Calculated properties

* F on O's site in amorphous In-Ga-Zn oxide (In:Ga:Zn = 1:1:2), mean over sites, Fermi level at the conduction band minimum, against ½F2 and ½O2: DD-PBE0 (remark: a learned potential made the glass; not checked against measurements) formation energy (charge +1) -0.28 eV